First-principles data

compound	space group	functional	volume [Å³ per atom]
Fe$_2$O$_4$Tm	R$\bar{3}$m	r²SCAN	12